Simulation summary

zinc-blende ZnTe, point defect Zr_Zn
functional: HSE06
remark: spin-orbit coupling matters here, and is left out; less sure for a partly filled d or f shell
trap level Et − Ev (2+/+): 0.61 eV
trap depth Ec − Et (2+/+): 1.71 eV
trap level Et − Ev (+/0): 1.37 eV
trap depth Ec − Et (+/0): 0.96 eV
trap level Et − Ev (0/-): 2.04 eV
trap depth Ec − Et (0/-): 0.28 eV

HfO2 (polar orthorhombic, No. 29) doped with La and Ta on 6.25% and 6.25% of the cation sites respectively, zero stress, one Hf28La2Ta2O64 SQS supercell, coherent switching, oxygen moving across the cation planes, Pbcm pathway
functional: LDA
remark: not checked against measurements
ΔEsw (switching barrier): 148.8 meV per formula unit
energy difference between the reversed and initial states at fixed dopant positions: 0.4 meV per formula unit
half of the polarisation reversal 2P_s along the c-axis: 67.9 μC/cm²

dimerized Si(100) (2×1) with a monolayer of H, one on each dimer atom, C atom (in CH3; bonded to 3 H, and to Si of the surface; one of 2 alike) of reacted InMe3 (split into CH3In (on Si) and 2 × CH3 (on Si)), surface coverage 0.85 nm⁻²
functional: PBEsol ΔSCF on r2SCAN+rVV10 geometries
remark: not checked against measurements; other products may be lower
C 1s core-level shift (CLS) referenced to C with 3 H and one In as bonded neighbors in the free TMIn molecule: -0.56 eV

the reaction cyclo[C(CH(CH3)2)CHCHC(CH3)(O)CHCH]* → cyclo[C(C(CH3)2)CHCHC(CH3)(O)CHCH]* + H* on Ru(10-11)
functional: r2SCAN+rVV10//rev-vdW-DF2
remark: the same calculation in rev-vdW-DF2 missed its lab check
activation energy (Ea) relative to the adsorbed reactant state: 0.09 eV

amorphous InGaZnO4 (cooled at 3 K/ps), O atom (neighbours Ga at 1.82 Å (which has 3 O), In at 2.13 Å (5 O), In at 2.19 Å (6 O); 2.79 Å from the defect) at an O vacancy (charge +1; the missing O was bonded to 1 In and 2 Ga; nearest metals Ga at 1.8 Å, Ga at 2.0 Å, In at 2.5 Å, In at 3.2 Å and Ga at 3.7 Å)
functional: HSE06 on r2SCAN geometries
remark: a learned potential made the glass; this form is never the stable one in HSE06
s-channel spin population in the atom's projector augmented-wave sphere: 0.003 electrons
p-projected spin density integrated over the atomic PAW sphere: 0.082 electrons

freestanding HfO2 thin film with (111) orientation and 5 cation layers derived from the R3 bulk structure, Miller indices based on a 5.1 × 5.1 × 5.1 Å unit cell, F⁻ adsorption on the positive face and F-for-O substitution on the negative face, 1 of each per 44 Å² surface cell
functional: LDA on r2SCAN+rVV10 geometries
remark: not checked against measurements
energy of the parent bulk crystal relative to the bulk monoclinic (P21/c) phase: 182.9 meV per cation

SiOCH, modeled as methylated amorphous SiO2 with 2.8 Si-CH3 and 1.4 OH per nm², reaction ethanedithiol → C2H5S2* + H* (by S-H scission, opening one of the surface's Si-O bonds; ethanedithiol = 1,2-ethanedithiol), at a gas pressure of 10 Pa, in a 1.45 nm² simulation cell
functional: transition-state theory on optB88-vdW//r2SCAN+rVV10
remark: r2SCAN+rVV10 missed its lab check on sticking probabilities; one patch of a glass that a learned potential made; the product can fall back, so it assumes a further step that takes 1 s; the slab may have a lower form
common logarithm of the net per-site reaction rate in s⁻¹ at 150 °C, competition from other reactions ignored: -10.2
common logarithm of the net per-site reaction rate in s⁻¹ at 250 °C, competition from other reactions ignored: -10.9
common logarithm of the net per-site reaction rate in s⁻¹ at 350 °C, competition from other reactions ignored: -11.3
common logarithm of the net per-site reaction rate in s⁻¹ at 450 °C, competition from other reactions ignored: -11.5

amorphous In-Ga-Zn oxide (In:Ga:Zn = 3:1:2), O atom (bonded to 2 In and 1 Ga at 1.85 to 2.07 Å), defect-free, quenched sample 5
functional: r2SCAN with semicore states
remark: such values missed their lab check; a learned potential made the glass
C_Q(¹⁷O): 4.68 MHz

the aqueous cleavage of the Si-Si bond of SiH(GeH3)2-SiH3 (a cluster model of SiGe) by HF2⁻, 3 further explicit waters, etchant at 1 mol/L, associative path
functional: ωB97M-V/SMD//B3LYP-D4
remark: this method missed its lab check; the change with temperature is unreliable
overall free-energy barrier ΔG‡ (80 °C, largest climb from the reactants or any earlier minimum): 123.4 kJ/mol
log10(k_Eyring/s⁻¹) per bond at 80 °C with 1 mol/L etchant: -5.4

amorphous In-Ga-Zn oxide (In:Ga:Zn = 3:1:1), Zn atom (bonded to 4 O at 1.88 to 2.02 Å), defect-free, quenched sample 3
functional: r2SCAN
remark: such values missed their lab check; a learned potential made the glass
⁶⁷Zn C_Q: 20.3 MHz
quadrupolar asymmetry parameter ηQ: 0.83

CoSi2 [Fm-3m], point defect Al_Co
functional: PBEsol
remark: not checked against measurements
formation energy relative to the most stable Al site in the extreme Co-rich limit, where a native defect has zero formation energy: 1.64 eV
formation energy relative to the most stable Al site in the extreme Si-rich limit, where a native defect has zero formation energy: 0.36 eV
ΔEf relative to the most stable Al site (midpoint chemical potentials): 1.00 eV

MgO [Fm-3m], point defect C_i, charge state 0, 2 unpaired spins, defect concentration 1e20 cm⁻³
functional: PBEsol (partly with r2SCAN force constants) + T-matrix and Boltzmann transport
remark: the same calculation in r2SCAN missed its lab check; leaves out scattering by the defect's spin or reorientation
average rate of phonon scattering by defects at 2 THz: 8.8 ns⁻¹
average rate of phonon scattering by defects at 3 THz: 68 ns⁻¹
average rate of phonon scattering by defects at 4 THz: 230 ns⁻¹
average rate of phonon scattering by defects at 6 THz: 180 ns⁻¹
average rate of phonon scattering by defects at 8 THz: 190 ns⁻¹
average rate of phonon scattering by defects at 12 THz: 210 ns⁻¹